Calculations on one H2 molecule on free-standing monolayer 1H-MoS2 with a hole of one ring (three Mo and three S columns) with rev-vdW-DF2 on r2SCAN+rVV10 geometries (remark: r2SCAN+rVV10 missed its lab check on the few such cases measured; the empty sheet may be in a higher spin state; one such state, which may not be the lowest) yield an E(chemisorbed) − E(free gas) of -0.56 eV.